Simulation summary

Task: estimate the r²SCAN result for Cl as an interstitial at the interface of C49-TiSi2(010) on Si(001) (0.84×10¹⁴ per cm²) (remark: another sort of site lies lower; an idealized interface; this method failed its lab check).
Answer: electron Schottky barrier height shift, doped minus undoped 0.14 eV

Task: estimate the r²SCAN+rVV10 result for GaGeTe(0001) with a Ni2In3(01-11) overlayer.
Answer: shortest interatomic distance across the interface 2.58 Å and interfacial dipole energy 0.31 eV